DFT results

With DFT-PBEsol, we obtain for As₂Ta (#12) a volume of 17.7 Å³ per atom.